Simulation summary

Formula  Symmetry  Method  net magnetization [μ_B/atom]
monoclinic GaI2Br  C2/m, No. 12  optB86b-vdW  0.0
monoclinic V2O3(OH)  Pm, No. 6  r²SCAN+U+rVV10  0.4
tetragonal ThZnAsN  P4/nmm, No. 129  r²SCAN+D4  0.0
orthorhombic SrAl2NF5  Immm, No. 71  r²SCAN  0.0
monoclinic Cu2PdCl4  C2/m, No. 12  HSEsol  0.0
trigonal SrAlPbH  P3m1, No. 156  HSE  0.0
tetragonal MgMn4O5  I-4m2, No. 119  GGA-PBE  0.0
tetragonal BaAuAs  I4_1md, No. 109  r²SCAN  0.0